Simulation summary

Formula; Space group; Case; Method; Result
RhPt2Ga2; No. 164; -; r²SCAN; "unit-cell parameter a 4.138 Å; unit-cell parameter c 5.200 Å; mass per unit volume 13.62 g/cm^3; average nearest-neighbor distance ⟨dNN⟩ 2.521 Å; minimum interatomic distance 2.507 Å"
MgAu2Sn; No. 123; In_Au defect, 1 in 16; r²SCAN; "unit-cell parameter a 3.649 Å; unit-cell parameter c 5.955 Å; mean dopant–neighbour distance over the 14 closest atoms 3.220 Å; relative variation of the volume per atom 1.840 %"
PbCdSn2Se4; No. 10; -; r²SCAN; "unit-cell parameter a 7.339 Å; lattice parameter b 4.220 Å; unit-cell parameter c 7.362 Å"
Pt5S2Se6Te2; P1; Sb substituting for Te (site 1 of 2), 1 in 4; r²SCAN+D3(BJ); "unit-cell parameter a 3.757 Å; lattice parameter b 5.135 Å; unit-cell parameter c 16.42 Å; mean dopant–neighbour distance over the 3 closest atoms 2.649 Å; relative variation of the volume per atom -1.509 %"